Simulation summary

crystal	case	method	remark	calculated Γ-point band gap of the product supercell [eV]
amorphous Y₂O₃ network	reaction Y-O + HBr → Y-Br + H-O of one molecule with one Y-O bond, single representative site, r(Y–O) = 2.21 Å, 6 O on the attacked Y, 4 Y on the leaving O, angles to the bond 100°/104°/123°	PBE0-D3(BJ) on r2SCAN+rVV10 geometries	a learned potential made the glass; the molecule falls apart with no barrier; the attacked bond doesn't fully break	5.77